DFT (r2SCAN) gives Na3SbO3 (I-43m) (at 300 K) an upper cut-off frequency enclosing 50% of the integrated spectral thermal conductivity κ(ω) of 42 1/cm and an upper cut-off frequency enclosing 90% of the integrated spectral thermal conductivity κ(ω) of 86 1/cm.
DFT (r2SCAN) gives Bi1 O9 P3 (No. 14) (at 600 K) an upper cut-off frequency enclosing 90% of the integrated spectral thermal conductivity κ(ω) of 744 1/cm.
DFT (r2SCAN) gives Ti3W(PO4)6 (R3) (at 300 K) an upper cut-off frequency enclosing 50% of the integrated spectral thermal conductivity κ(ω) of 83 1/cm and an upper cut-off frequency enclosing 90% of the integrated spectral thermal conductivity κ(ω) of 316 1/cm.
DFT (r2SCAN) predicts that kieserite-type ZnSeO4·H2O (at 300 K) has an upper cut-off frequency enclosing 90% of the integrated spectral thermal conductivity κ(ω) of 149 1/cm.
DFT (r2SCAN) predicts that B6 O12 S1 Zn4 (No. 217) (at 600 K) has an upper cut-off frequency enclosing 50% of the integrated spectral thermal conductivity κ(ω) of 67 1/cm and an upper cut-off frequency enclosing 90% of the integrated spectral thermal conductivity κ(ω) of 382 1/cm.
DFT (r2SCAN) gives Ca3Rh2Ge3O12 garnet (at 300 K) an upper cut-off frequency enclosing 50% of the integrated spectral thermal conductivity κ(ω) of 59 1/cm and an upper cut-off frequency enclosing 90% of the integrated spectral thermal conductivity κ(ω) of 148 1/cm.
DFT (r2SCAN) predicts that Rb2PdC2 (P-3m1) (at 300 K) has an upper cut-off frequency enclosing 50% of the integrated spectral thermal conductivity κ(ω) of 69 1/cm and an upper cut-off frequency enclosing 90% of the integrated spectral thermal conductivity κ(ω) of 372 1/cm.
DFT (r2SCAN) gives C3 N6 Y2 (No. 167) (at 300 K) an upper cut-off frequency enclosing 90% of the integrated spectral thermal conductivity κ(ω) of 175 1/cm.
DFT (r2SCAN) gives Ge3N4 (I-43d) (at 600 K) an upper cut-off frequency enclosing 50% of the integrated spectral thermal conductivity κ(ω) of 108 1/cm and an upper cut-off frequency enclosing 90% of the integrated spectral thermal conductivity κ(ω) of 265 1/cm.
DFT (r2SCAN) predicts that B12 H12 Sr1 (No. 159) (at 300 K) has an upper cut-off frequency enclosing 50% of the integrated spectral thermal conductivity κ(ω) of 52 1/cm and an upper cut-off frequency enclosing 90% of the integrated spectral thermal conductivity κ(ω) of 86 1/cm.
DFT (r2SCAN) gives Mn4 N12 P6 S1 (No. 217) (at 300 K) an upper cut-off frequency enclosing 50% of the integrated spectral thermal conductivity κ(ω) of 61 1/cm and an upper cut-off frequency enclosing 90% of the integrated spectral thermal conductivity κ(ω) of 142 1/cm.
DFT (r2SCAN) gives Ge1 O2 (No. 40) (at 600 K) an upper cut-off frequency enclosing 50% of the integrated spectral thermal conductivity κ(ω) of 63 1/cm and an upper cut-off frequency enclosing 90% of the integrated spectral thermal conductivity κ(ω) of 187 1/cm.